{"compound": "ordered Cs0.5Rb0.5NaSe", "space_group": "P4mm", "system": "neutral rubidium vacancy, calculated in a cell of 24 atoms", "method": "r2SCAN0", "calculated widest DOS gap near the Fermi level E_F [eV]": 3.056, "calculated HOMO-LUMO gap [eV]": 0.614, "total spin moment per cell [μB]": 1, "highest spin moment of any atom [μB]": 0.462}
{"compound": "benitoite-type BaSi4O9", "system": "zinc-for-silicon substitution (6-fold site), 1 in every 8 substituted", "method": "PBEsol+U", "calculated widest DOS gap near the Fermi level E_F [eV]": 4.379, "calculated HOMO-LUMO gap [eV]": 0.000}
{"compound": "InMn2GaO6", "space_group": "R3", "method": "HISS", "remark": "doubtful", "calculated widest DOS gap near the Fermi level E_F [eV]": 1.948}
{"compound": "Sc3In2AlN6", "space_group": "P-3m1", "method": "DFT-PBEsol", "calculated widest DOS gap near the Fermi level E_F [eV]": 1.435, "calculated HOMO-LUMO gap [eV]": 1.435}
{"compound": "InGa4Al2As7", "space_group": "R3m", "method": "DFT-r2SCAN", "calculated widest DOS gap near the Fermi level E_F [eV]": 0.658, "calculated HOMO-LUMO gap [eV]": 0.658}
{"compound": "YScAlN3", "space_group": "P3m1", "system": "zinc-for-aluminum substitution (site 1 of 2), 1 in every 8 substituted", "method": "B1WC", "remark": "doubtful: the k-mesh, or the interpolation on it, may be too coarse", "calculated widest DOS gap near the Fermi level E_F [eV]": 0.563, "total spin moment per cell [μB]": 0.500, "highest spin moment of any atom [μB]": 0.037}
{"compound": "K2NiF4-type dicalcium silicate", "system": "gold-for-calcium substitution, 1 in every 10 substituted", "method": "DFT-r2SCAN", "calculated widest DOS gap near the Fermi level E_F [eV]": 2.672, "calculated HOMO-LUMO gap [eV]": 0.177}
{"compound": "wurtsalt ZnZrN2", "system": "silicon-for-nitrogen substitution (6-fold site), 1 in every 18 substituted", "method": "DFT-HSE06", "calculated widest DOS gap near the Fermi level E_F [eV]": 0.966, "calculated HOMO-LUMO gap [eV]": 0.966, "total spin moment per cell [μB]": 1, "highest spin moment of any atom [μB]": 0.281}
{"compound": "chalcopyrite-type zinc silicon phosphide", "system": "ruthenium-for-zinc substitution, doped with 6.25% ruthenium", "method": "DD-RSH-CAM", "remark": "doubtful", "calculated widest DOS gap near the Fermi level E_F [eV]": 0.999, "experiment": "undoped ZnSiP2 (I-42d): band gap = 2.2 eV (approximate value)"}
{"compound": "HgTeSe2", "space_group": "C2/m", "system": "neutral tellurium-on-mercury antisite defect, calculated in a cell of 36 atoms", "method": "MS0", "calculated widest DOS gap near the Fermi level E_F [eV]": 0.239, "calculated HOMO-LUMO gap [eV]": 0.239}
{"compound": "BeZn4S5", "space_group": "R3m", "system": "gold-for-zinc substitution (site 1 of 4), 1 in every 12 substituted", "method": "DFT-HSE06", "remark": "doubtful: a missing or small moment may come from starting with too little spin, or none", "calculated widest DOS gap near the Fermi level E_F [eV]": 2.704, "calculated HOMO-LUMO gap [eV]": 0.000}
{"compound": "triclinic copper tungstate", "system": "hafnium-for-copper substitution, 1 in every 4 substituted", "method": "DFT-HSE06", "remark": "not the ground state", "calculated widest DOS gap near the Fermi level E_F [eV]": 0.915, "calculated HOMO-LUMO gap [eV]": 0.894, "total spin moment per cell [μB]": 1, "highest spin moment of any atom [μB]": 0.807, "experiment": "undoped CuWO4 (P-1): band gap = 2.25 eV"}